{"compound": "Ta2Si", "space_group": "I4/mcm, no. 140", "system": "beryllium dopant on a silicon site, x_Be = 12.5%", "method": "MVS", "density of states within about 0.4 eV of the Fermi energy [states/eV per atom]": 0.476}
{"compound": "Al2O3", "space_group": "P21/c", "method": "DFT-HSE06", "heat of formation [eV per atom]": -3.06, "observed": "Al2O3 (corundum, R-3c): formation enthalpy = -1675.7 kJ/mol (298 K, calorimetry)"}
{"compound": "rock-salt NbC", "space_group": "Fm-3m, no. 225", "system": "iron dopant on a niobium site, 1 out of 27", "method": "DFT-PBEsol", "lattice parameter along the a axis [Å]": 4.442, "⟨dNN⟩ (dopant site, 6-fold coordination) [Å]": 2.191, "ΔV_atom/V_atom [%]": -0.561}
{"compound": "Ta2NbW3", "space_group": "Cmmm, no. 65", "system": "(010) face, 6.8 Å thick", "method": "r²SCAN+D3(BJ)", "workfunction [eV]": 4.79}
{"compound": "RhCo2NiAl4", "space_group": "R-3m, no. 166", "system": "(10-10) face, 4.7 Å thick", "method": "DFT-PBEsol", "remark": "doubtful", "density of states within about 0.2 eV of the Fermi energy [states/eV per atom]": 0.701, "spin polarization P close to the Fermi level [%]": 1.51, "largest atomic spin magnetic moment [μB]": 1.000}
{"compound": "CuGeAsSe", "space_group": "R3m, no. 160", "system": "(11-20) face, 7.9 Å thick", "method": "DFT-HSE06", "ionization energy [eV]": 5.52}
{"compound": "Ag5Cu2", "space_group": "C2/m, no. 12", "system": "neutral silver interstitial, 35-atom supercell, Cu-rich conditions", "method": "PET-OMAD-S (machine-learned potential)", "remark": "doubtful: a label or description may not fit the structure that was computed", "formation energy [eV]": 2.64}
{"compound": "Ca2In2Bi3", "space_group": "C2/m", "method": "PET-OMAD-S (machine-learned potential)", "remark": "doubtful: it relaxed to a cell whose proportions differ from the given one's by over 8%; without LO-TO splitting", "top zone-centre optical mode [1/cm]": 149}
{"compound": "K3ScH4F2", "space_group": "P-1, no. 2", "method": "r²SCAN+rVV10", "heat of formation [eV per atom]": -1.45}
{"compound": "Y3Ir2NiAl3", "space_group": "P31m, no. 157", "system": "neutral yttrium monovacancy, 27-atom host supercell", "method": "DFT-HSE06", "density of states within about 0.4 eV of the Fermi energy [states/eV per atom]": 0.481}
{"compound": "ScCoBN", "space_group": "P4/nmm, no. 129", "system": "(100) face, 9.9 Å thick", "method": "DFT-PBEsol", "computed band gap Eg [eV]": 0.00}
{"compound": "Sn3Pt2S8Se2", "space_group": "P3m1", "method": "DFT (LDA)", "computed largest energy gap near the Fermi level [eV]": 0.328, "computed E_gap (HOMO-LUMO) [eV]": 0.328}